DFT results

| formula | space group | case | functional | remark | result | experiment |
|---|---|---|---|---|---|---|
| Zr2Ge | I4/mcm, No. 140 | - | LAK | doubtful: it includes the strain energy of another functional's geometry | formation energy from the elements -0.75 eV per atom | - |
| InAl2GaAs2Sb2 | Pm, No. 6 | +1.5% (010) biaxial strain | r2SCAN | - | cell parameter a 7.085 angstrom; lattice constant b 4.221 angstrom; c 7.456 angstrom; D_calc 4.705 g/cm3; nearest-neighbor distance averaged over all atoms 2.555 angstrom; shortest As–neighbor distance in the first coordination shell 2.458 angstrom | - |
| Rb2Na2MgZn3As4 | Fmm2, No. 42 | at 4.5 GPa | PBEsol | - | frequency of the lowest Γ-point optical mode (negative values denote imaginary frequencies) 75.87 cm⁻¹ | - |
| BaSr3Ni4Si4 | I4mm, No. 107 | - | r2SCAN | - | density of states within about 0.4 eV of the Fermi energy 0.649 states/eV per atom | - |
| orthorhombic RuB2 | - | (100) biaxial strain, ε∥ = +1%, ε⊥ = 0 | MACE-MPA-0 (machine-learned potential) | - | total energy per atom referenced to zero strain 4.218 meV per atom; mean biaxial stress (tension positive) 7.300 GPa | - |
| Li3PTe4 | I-42m, No. 121 | - | TM | - | V/N 28.5 Å3/atom | - |
| MgHfAg4 | Cmmm, No. 65 | at 6 GPa | HSE03 | - | V/N 17.3 Å3/atom | - |
| TiSiO4 | F-43m | - | r2SCAN | without LO-TO splitting | highest phonon wavenumber at q = 0 (without LO–TO splitting) 1095 cm⁻¹ | - |
| ZnGa2GeN4 | I-42m | +3% biaxial strain in the (001) plane | r2SCAN | - | mean phonon thermal conductivity κph at a temperature of 300 K 65.36 W/(m K); κL (⊥ c, 300 K) 64.78 W/(m K); c-axis lattice thermal conductivity at room temperature 66.52 W/(m K); average κL at room temperature (isotopically pure) 70.65 W/(m K) | - |
| Ta2GaC | R3m, No. 160 | - | r2SCAN | - | cell parameter a 3.087 angstrom; c 20.55 angstrom; D_calc 13.03 g/cm3; nearest-neighbor distance averaged over all atoms 2.332 angstrom | Ta2GaC (P63/mmc): density = 13.01 g/cm³ (X-ray diffraction) |
| Sn7Se5Te2 | R-3m | +4.5% shear strain between [11-20] and [0001] | r2SCAN | without LO-TO splitting | highest phonon wavenumber at q = 0 (without LO–TO splitting) 156 cm⁻¹ | - |
| Ba4AsSe2F | P2/m, No. 10 | - | PBEsol | - | incompressibility 34 GPa | - |